Calculated properties

We ran GGA-PBEsol on Ba3Ti2Se6 (I4/mmm) and found that its modulus of rigidity (Hill average) is 22.11 GPa, its Young's modulus E in the Hill approximation is 57.55 GPa, its elastic stiffness coefficient c11 is 90.99 GPa, its elastic stiffness coefficient c12 is 45.19 GPa, its elastic stiffness coefficient c13 is 23.57 GPa and its elastic stiffness coefficient c33 is 75.40 GPa.